DFT results

With DFT (PBEsol), we obtain for Eu [Im-3m, No. 229] a Eu spin moment of 7.03 μB. In experiments on Eu (phase not stated), the ordered moment is 5.9 μB (for Eu, 4.2 K, neutron diffraction).
Calculations on europium iron garnet (Eu3Fe5O12) with HSE06+D3 yield a Eu spin moment of 5.92 μB and a Fe spin moment of 4.01 μB.
Calculations on double perovskite Ba2EuO6Sb with DFT (LDA) yield a Eu spin moment of 5.86 μB.
With BLYP, we obtain for EuF2 [Fm-3m, No. 225] a Eu spin moment of 6.76 μB.
Calculations on EuGa2Se4 [Fddd, No. 70] with optB88-vdW yield a Eu spin moment of 6.83 μB.
Calculations on Eu3S4 [I-43d] with vdW-DF-cx yield a Eu spin moment of 6.42 μB.
With BLYP, we obtain for monazite EuO4P a Eu spin moment of 6.10 μB.
With r2SCANh, we obtain for EuIr2Si2 [I4/mmm, No. 139] a Eu spin moment of 6.77 μB.
Calculations on EuK2Se5Si [P21/c, No. 14] with B3LYP yield a Eu spin moment of 6.93 μB.
Calculations on Eu2ZnGe2OS6 [P-421m] with vdW-DF2 yield a Eu spin moment of 6.71 μB.
Calculations on EuMnO3 [Pnma, No. 62] with AM05 yield a Eu spin moment of 6.25 μB and a Mn spin moment of 2.60 μB.
With DFT (PBEsol), we obtain for scheelite-type EuO4W a Eu spin moment of 6.54 μB and a W spin moment of 0.09 μB.
With optB88-vdW, we obtain for EuKS4Si [P21, No. 4] a Eu spin moment of 6.39 μB.
With LAK, we obtain for EuZn2P2 [P-3m1] a Eu spin moment of 6.84 μB.
With r2SCANh, we obtain for KEuGeS4 [P21] a Eu spin moment of 6.28 μB.
With PBE0, we obtain for EuIrGe3 [I4mm] a Eu spin moment of 6.89 μB.
Calculations on rock-salt EuTe [Fm-3m] with DFT (PBEsol) yield a Eu spin moment of 6.80 μB. Measurements on it find an ordered moment of 6.94 μB (NaCl type, for Eu, extrapolated to 0 K).
Calculations on CdEuGeS4 [Ama2, No. 40] with B3LYP yield a Eu spin moment of 6.92 μB.
Calculations on cubic EuO3Ti with rev-vdW-DF2 yield a Eu spin moment of 6.61 μB.
Calculations on orthorhombic EuF3 with r2SCAN0 yield a Eu spin moment of 5.91 μB.
With optB88-vdW, we obtain for EuKPSe4 [P21/m, No. 11] a Eu spin moment of 6.75 μB.
With revPBE, we obtain for rock salt EuO a Eu spin moment of 6.62 μB. In the lab, it shows an ordered moment of 6.9 μB (rock salt, for Eu).
Calculations on EuO4V [I41/amd, No. 141] with PBE0 yield a Eu spin moment of 5.90 μB.
With vdW-DF2, we obtain for Li2EuGeS4 [I-42m] a Eu spin moment of 6.81 μB.